Hf on the Zr sublattice at the 180° domain boundary on (110) in polar orthorhombic Hf0.5Zr0.5O2 (Pca2_1, No. 29) (with the tetragonal pattern reversed and the polar layers in register, cations ordered in planes that alternate along c, charge 0, defect at (0.5, 0, 0.5) of the non-polar parent's cell, one defect per 74 Å² of wall, wall moving with oxygen crossing the cation plane) was studied in r2SCAN on r2SCAN+rVV10 geometries (remark: not checked against measurements; depends on the cell's width), where its barrier for the wall to step through the defect (easier direction) equals 0.230 eV, its barrier for the wall to step through the defect (harder direction) equals 0.263 eV, its highest overall climb for the wall to pass the defect (easier direction) equals 0.281 eV, its highest overall climb for the wall to pass the defect (harder direction) equals 0.288 eV and its barrier for the same area of wall without the defect equals 0.262 eV.
Within r2SCAN on r2SCAN+rVV10 geometries, Gd on the Hf sublattice at the 180° domain boundary on (010) in polar orthorhombic HfO2 (Pca2_1, No. 29) (defect at (0, 0, 0) of the nonpolar prototype cell, charge state -1, one per 53 Å² of a wall that preserves the tetragonal pattern and polar-layer registry and moves with each O staying in its cation tetrahedron) (remark: not checked against measurements; uncorrected for its images' field, which can attract the wall) is found to have a barrier for the wall to step through the defect (easier direction) of 0.045 eV, a barrier for the wall to step through the defect (harder direction) of 0.268 eV, a highest overall climb for the wall to pass the defect (easier direction) of 0.437 eV and a highest overall climb for the wall to pass the defect (harder direction) of 0.493 eV.
hafnium substituting for aluminum at the 180-degree domain wall on (21-30) in wurtzite AlN (IDB*, 1 kink/2½ cells, kinks shift with the DW step, ε_biaxial = +4% ⊥ polar axis, q = +1, 1 defect/83 Å² of DW) was studied in r2SCAN on r2SCAN+rVV10 geometries (remark: not checked against measurements; uncorrected for its images' field, which can attract the wall), where its barrier for the wall to step through the defect (easier direction) equals 0.456 eV, its barrier for the wall to step through the defect (harder direction) equals 0.461 eV, its highest overall climb for the wall to pass the defect (easier direction) equals 0.812 eV and its highest overall climb for the wall to pass the defect (harder direction) equals 0.819 eV.
Within PBEsol on r2SCAN+rVV10 geometries, germanium substituting for aluminum at the 180-degree domain wall on (10-10) in wurtzite AlN (IDB* boundary (zigzag), defect carrying charge +1, sheet density of one defect per 93 Å², wall translated with a flat profile) (remark: not checked against measurements; uncorrected for its images' field, which can attract the wall) is found to have a barrier for the wall to step through the defect (easier direction) of 3.071 eV, a barrier for the wall to step through the defect (harder direction) of 3.192 eV, a highest overall climb for the wall to pass the defect (easier direction) of 3.177 eV and a highest overall climb for the wall to pass the defect (harder direction) of 3.192 eV.
Within LDA on r2SCAN+rVV10 geometries, oxygen substituting for nitrogen at the 180-degree domain wall on (10-10) in wurtzite GaN (IDB* boundary (zigzag), defect carrying charge +1, sheet density of one defect per 99 Å², wall translated with a flat profile) (remark: not checked against measurements; the path didn't fully converge; uncorrected for its images' field, which can attract the wall) is found to have a barrier for the wall to step through the defect (easier direction) of 3.133 eV, a barrier for the wall to step through the defect (harder direction) of 3.404 eV, a highest overall climb for the wall to pass the defect (easier direction) of 3.659 eV and a highest overall climb for the wall to pass the defect (harder direction) of 3.669 eV.
Y on the Hf sublattice at the 180° domain boundary on (110) in polar orthorhombic Hf0.5Zr0.5O2 (Pca2_1, No. 29) (with the tetragonal pattern reversed and the polar layers in register, cations ordered in planes that alternate along c, charge -1, defect at (0.5, 0.5, 0) of the non-polar parent's cell, one defect per 74 Å² of wall, wall moving with oxygen crossing the cation plane) was studied in r2SCAN on r2SCAN+rVV10 geometries (remark: not checked against measurements; depends on the cell's width; uncorrected for its images' field, which can attract the wall), where its barrier for the wall to step through the defect (easier direction) equals 0.219 eV, its barrier for the wall to step through the defect (harder direction) equals 0.375 eV, its highest overall climb for the wall to pass the defect (easier direction) equals 0.379 eV and its highest overall climb for the wall to pass the defect (harder direction) equals 0.386 eV.
Within LDA on r2SCAN+rVV10 geometries, H⁺ bonded to N at the 180° (10-10) domain wall in wurtzite AlN (IDB* boundary (zigzag), defect carrying charge +1, sheet density of one defect per 93 Å², wall translated with a flat profile) (remark: not checked against measurements; the defect partly reverses its neighbours; uncorrected for its images' field, which can attract the wall) is found to have a barrier for the wall to step through the defect (easier direction) of 2.325 eV, a barrier for the wall to step through the defect (harder direction) of 3.028 eV, a highest overall climb for the wall to pass the defect (easier direction) of 3.583 eV and a highest overall climb for the wall to pass the defect (harder direction) of 3.604 eV.
Within r2SCAN+rVV10, silicon substituting for aluminum at the 180-degree domain wall on (10-10) in wurtzite AlN (IDB* (zigzag), biaxial (0001) strain of -2%, defect charge state +1, areal density on the wall 1/(92 Å²), wall motion with no bowing or kinks allowed) (remark: not checked against measurements; uncorrected for its images' field, which can attract the wall) is found to have a barrier for the wall to step through the defect (easier direction) of 4.272 eV, a barrier for the wall to step through the defect (harder direction) of 4.397 eV, a highest overall climb for the wall to pass the defect (easier direction) of 4.285 eV and a highest overall climb for the wall to pass the defect (harder direction) of 4.397 eV.